Calculated properties

K₂CuCl₅ (space group Pnma) by r2SCAN+rVV10 -> largest site-resolved magnetic moment 0.68 μ_B, saturation magnetic polarisation J_s 0.00 T, E(lowest non-FM order) − E(FM) -106 meV per magnetic atom
PtIn₃₁Te₁₆Se₃₂ (space group Cm) by r2SCAN+rVV10 (remark: the magnetic order is undecided) -> largest site-resolved magnetic moment 0.31 μ_B, saturation magnetic polarisation J_s 0.00 T, E(lowest non-FM order) − E(FM) 0.0 meV per magnetic atom
GdZnIn (space group P6₃/mmc) by DFT-r2SCAN -> largest site-resolved magnetic moment 7.28 μ_B, saturation magnetic polarisation J_s 1.28 T, magnitude of the spin polarisation P at the Fermi energy 1 %, E(lowest non-FM order) − E(FM) 16 meV per magnetic atom
VS₃ (space group P2₁/m) by r2SCAN+rVV10 -> largest site-resolved magnetic moment 1.07 μ_B, saturation magnetic polarisation J_s 0.00 T, E(lowest non-FM order) − E(FM) -36 meV per magnetic atom
CuAl₇Ti₈N₁₆ (space group P-1) by DFT-r2SCAN -> largest site-resolved magnetic moment 0.20 μ_B, saturation magnetic polarisation J_s 0.00 T, magnitude of the spin polarisation P at the Fermi energy 0.00 %, E(lowest non-FM order) − E(FM) -5 meV per magnetic atom
Hg8Cd3TiTe12 (space group P1) by r2SCAN+rVV10 -> largest site-resolved magnetic moment 1.44 μ_B, saturation magnetic polarisation J_s 0.00 T, E(lowest non-FM order) − E(FM) -6 meV per magnetic atom
NiAsO₄ (space group I4₁md) by DFT-r2SCAN -> largest site-resolved magnetic moment 0.97 μ_B, saturation magnetic polarisation J_s 0.21 T, E(lowest non-FM order) − E(FM) 47 meV per magnetic atom
ZrCoIn (space group P-62m) by r2SCAN+rVV10 (remark: the magnetic order is undecided) -> largest site-resolved magnetic moment 1.33 μ_B, saturation magnetic polarisation J_s 0.08 T, magnitude of the spin polarisation P at the Fermi energy 11 %, E(lowest non-FM order) − E(FM) -58 meV per magnetic atom